Computed values

* Au2Ag2Sn in C2/c: HSE06 electronic DOS in a window of about ±0.4 eV centered on the Fermi energy 0.241 states/eV per atom
* monoclinic MgZr<sub>3</sub>Pt<sub>2</sub>PdIn<sub>2</sub> in Cm, No. 8: r2SCAN electronic DOS in a window of about ±0.4 eV centered on the Fermi energy 0.446 states/eV per atom
* tetragonal PdPt<sub>3</sub>Au<sub>2</sub>Zn<sub>2</sub> in I4mm, No. 107: HSE06 electronic DOS in a window of about ±0.4 eV centered on the Fermi energy 0.274 states/eV per atom
* B2 VRu in Pm-3m, Zn substituting for V, 1 in 16: HSE06 electronic DOS in a window of about ±0.4 eV centered on the Fermi energy 0.907 states/eV per atom
* monoclinic Pb<sub>3</sub>Sn<sub>2</sub>HgTe<sub>6</sub> in Pm, No. 6, Bi replacing Pb (site 2 of 3), 1 in 6: LDA electronic DOS in a window of about ±0.4 eV centered on the Fermi energy 0.257 states/eV per atom
* HfNbN2 in P-6m2, neutral N vacancy (next to 3 Hf and 3 Nb), 48-atom cell: r2SCAN+SOC electronic DOS in a window of about ±0.4 eV centered on the Fermi energy 0.299 states/eV per atom
* InGa2NAs2 in Imm2, Si substituting for Ga (next to 4 As), 10% Si: OFR2 electronic DOS in a window of about ±0.4 eV centered on the Fermi energy 0.125 states/eV per atom
* orthorhombic SrCaAuSi<sub>3</sub> in Fmmm, No. 69, neutral Ca-on-Sr antisite, 24-atom cell: r2SCAN+SOC electronic DOS in a window of about ±0.4 eV centered on the Fermi energy 0.195 states/eV per atom
* tetragonal CaIr<sub>2</sub>Zn<sub>4</sub> in I4/mmm, No. 139, neutral missing Ir atom, 28-atom cell: PBEsol electronic DOS in a window of about ±0.4 eV centered on the Fermi energy 0.540 states/eV per atom
* trigonal Pt<sub>5</sub>SSe<sub>8</sub>Te in P3m1, No. 156, neutral missing Se atom (site 8 of 8), 45-atom cell: MS-PBEl electronic DOS in a window of about ±0.4 eV centered on the Fermi energy 0.236 states/eV per atom
* orthorhombic LaCuAs in Cmcm, No. 63: r2SCAN electronic DOS in a window of about ±0.4 eV centered on the Fermi energy 0.587 states/eV per atom
* tetragonal PtCu<sub>8</sub> in I4/mmm, No. 139, neutral O interstitial defect, 27-atom cell: PBEsol electronic DOS in a window of about ±0.4 eV centered on the Fermi energy 0.320 states/eV per atom
* cubic ScNi<sub>4</sub>Au in F-43m, No. 216, neutral missing Sc atom, 24-atom cell: r2SCAN electronic DOS in a window of about ±0.4 eV centered on the Fermi energy 1.159 states/eV per atom
* trigonal Ti<sub>6</sub>CO<sub>2</sub> in P-31m, No. 162, neutral C interstitial, 27-atom cell: r2SCAN+rVV10 electronic DOS in a window of about ±0.4 eV centered on the Fermi energy 0.673 states/eV per atom
* Cu3PSe4 in P-43m: LDA electronic DOS in a window of about ±0.4 eV centered on the Fermi energy 0.387 states/eV per atom
* tetragonal MgLa<sub>2</sub>YCo in P4/mmm, No. 123, neutral Co-on-La antisite, 30-atom cell: HSE06 electronic DOS in a window of about ±0.4 eV centered on the Fermi energy 0.872 states/eV per atom, degree of spin polarisation around E<sub>F</sub> 4.37 %, net spin magnetization integrated over the cell 0.260 μB, max. atomic spin moment m<sub>s</sub> 2.311 μB